First-principles data

| compound | symmetry | system | theory | specific surface energy [J/m^2] |
|---|---|---|---|---|
| hexagonal WSi₂ | P6₂22 | (101̄2) face | DFT-r2SCAN | 2.01 |
| Bi₂LiTe₄ | R3̄m | (101̄4) face | r²SCAN+rVV10 | 0.30 |